Computed values

r²SCAN+rVV10 gives a full inhibitor layer of pyridine (bound by pyridine → C5H4N* + ½ H2) on bare Mo(110) surface (in-plane cell area 1.54 nm², areal density of 4.6 molecules/nm²) a maximum gap diameter in the layer after loss of its most weakly bound molecule of 1.5 Å, a surface coverage θ from the molecules' van der Waals radii of 0.93, a largest opening diameter of 1.1 Å and a mean z_top of the molecules above the surface of 5.1 Å.